1. clean (0001) surface of β-Si₃N₄, F atom (bonded to Si of the surface; one of 2 alike) of reacted F2 (split into 2 × F (on Si)), adsorbed at an areal density of 0.67/nm²: HSE06 ΔSCF on r2SCAN+rVV10 geometries (remark: not checked against measurements; the surface is metastable, as it has a lower form; other products may be lower) BE(F 1s) − BE(F 1s, F bonded to F in F₂ gas) -5.48 eV
2. fluorinated monoclinic HfO2(-111), with 18.3 F per nm², F atom (bonded to C, and to Hf of the surface) of intact adsorbed hexafluorobutadiene, coverage 0.76 per nm²: HSE06 ΔSCF on r2SCAN+rVV10 geometries (remark: not checked against measurements; the surface is metastable, as it has a lower form) F 1s XPS peak shift on the binding-energy scale (zero at F bonded to C in gas-phase C₄F₆, with its heavy neighbor 1.35 Å away) -0.22 eV
3. hydroxyl-covered monoclinic ZrO₂(-111) with a bridging OH density of 4.5 × 10¹⁴ cm⁻², F atom (bonded to C; one of 6 alike) of intact adsorbed hexafluoroacetylacetone (enol), adsorbed at an areal density of 0.75/nm²: HSE06 ΔSCF on r2SCAN+rVV10 geometries (remark: not checked against measurements; at best metastable, as a reacted form is lower; a bond of the surface opens) core-level F 1s binding-energy shift relative to F bonded to C in gaseous Hhfac, a mean over 6 such atoms -1.68 eV
4. 4H-silicon carbide (space group P6₃mc), Si-F pair (SiC–FC), 4H polytype, charge +1, on the C site with 4 Si at 1.89 Å, atom: F with 2 Si at 1.79 to 1.80 Å, part of the defect: HSE06 ΔSCF on r2SCAN geometries (remark: such values missed their lab check, which had only other elements) F 1s binding energy minus that of fluorine substituting for carbon in charge state +1 0.06 eV
5. CH₃-capped (101) facet of SiO₂ in the α-cristobalite phase with 4.9 Si–CH₃ bonds per nm², F atom (in C4F6; bonded to C; F-C 1.37 Å; one of 3 alike) of reacted hexafluorobutadiene (turned into C5H3F6 (with CH3 from the slab, on Si)), adsorbed at an areal density of 0.61/nm²: r2SCAN ΔSCF on r2SCAN+rVV10 geometries (remark: not checked against measurements; other products may be lower) F 1s core-level shift vs. the mean of the 6 F atoms bonded to C in gas-phase C₄F₆ -2.37 eV, F 1s CLS, initial-state component, relative to F bonded to C in C₄F₆(g), 6-atom mean -1.53 eV, ΔE_FS(F 1s) relative to the mean over 6 F atoms bonded to C in gaseous C₄F₆ -0.84 eV